Within DFT-PBEsol, the point defect Ga_P⁰ (site 1 of 5) in Ga6P5Sb (P3m1) (48-atom supercell, elemental reference states) (remark: doubtful) is found to have a defect formation energy of 1.4 eV.
Within DFT-PBEsol, a sheet of Ge2SeTe is found to have a cell parameter a of 4.050 angstrom, a b-axis lattice constant of 4.171 angstrom, a mean nearest-neighbor separation of 2.602 angstrom, a distance between the outermost atomic planes of 2.865 angstrom and a mean separation ⟨d⟩ between selenium and its 3 closest neighbors of 2.622 angstrom.